DFT results

compound & case & theory & remark & result \\
\hline
amorphous InGaZnO_x (In/Ga/Zn molar ratio 3/1/2) & O atom (bonded to 1 In and 2 Ga; 2.91 Å from the defect) at an O vacancy (charge 0; the missing O was bonded to 1 In, 1 Ga and 2 Zn; nearest metals Ga at 1.7 Å, Zn at 1.8 Å, Zn at 1.9 Å, In at 2.6 Å and Ga at 3.3 Å) & r²SCAN & not checked against measurements; a learned potential made the glass; with the core hole its sign may differ & O 1s BE shift (initial state only) vs. mean O BE of the defect-free film 0.29 eV; initial-state ΔBE(O 1s) vs. the same atom without the defect 0.20 eV \\
thermal ALD of NbSi2 on Si-terminated NbSi2(10-12) from NbCp(CO)4, then Si2H6 & doses: 10 Pa for 2 s then 100 Pa for 10 s, with 5 s purges & a mean-field microkinetic model on r2SCAN+rVV10//rev-vdW-DF2 (worse than guessing on published processes) & this model missed its lab check; the model has no sink for the precursor's carbon, so any that stays limits growth; saturation is unsure, as dense layers rebuild the surface; no growth of NbSi2, with solid SiC favoured; that may be false, as this functional puts deposition too far uphill & net Nb deposition per ALD cycle at 100 °C 0.00 atoms/nm²; net Si deposition per ALD cycle at 100 °C 0.00 atoms/nm²; net Nb deposition per ALD cycle at 200 °C 0.00 atoms/nm²; net Si deposition per ALD cycle at 200 °C 0.00 atoms/nm²; net Nb deposition per ALD cycle at 300 °C 0.00 atoms/nm²; net Si deposition per ALD cycle at 300 °C 0.00 atoms/nm² \\